First-principles data

With TASK, we obtain for a Si vacancy near the interface of SiO2 on 4H-SiC(11-20) (6.8 Å inside the 4H-SiC as measured from interface 2, site with 4 bonds to C) (remark: one site in one model; shallow levels aren't counted; the defect moves or rebonds away from this site) a lowest-formation-energy charge state with the Fermi level at the valence band edge of 4H-SiC of 2 e and a lowest-formation-energy charge state at the 4H-SiC conduction band minimum of -4 e.